DFT results

amorphous multicomponent oxide with In, Ga and Zn cations in a mole ratio of 2:2:1, O atom (neighbours Zn at 1.98 Å (which has 4 O), In at 2.11 Å (5 O), Zn at 2.12 Å (5 O), In at 2.27 Å (6 O)), defect-free, melt-quenched sample 4, broadened by 1 eV, energy scale aligned to the experimental peak of ZnO; LAK with a full core hole on r2SCAN geometries (remark: not checked against measurements; a learned potential made the glass); cross section at the 1st of 3 maxima in the O K-edge NEXAFS spectrum 0.89 Mb; O K-edge absorption cross section at the 2nd of 3 peaks 0.71 Mb; σ_peak (O K-edge XAS, peak 3 of 3) 0.54 Mb
amorphous indium gallium oxide with an atomic In:Ga ratio of 3:1, O atom (neighbours In at 2.07 Å (which has 6 O), In at 2.07 Å (5 O), In at 2.11 Å (6 O)), defect-free, melt-quenched sample 4, broadened by 1 eV, energy scale aligned to the experimental peak of ZnO; r2SCAN with a full core hole (remark: not checked against measurements; a learned potential made the glass); cross section at the 1st of 2 maxima in the O K-edge NEXAFS spectrum 1.08 Mb; O K-edge absorption cross section at the 2nd of 2 peaks 0.77 Mb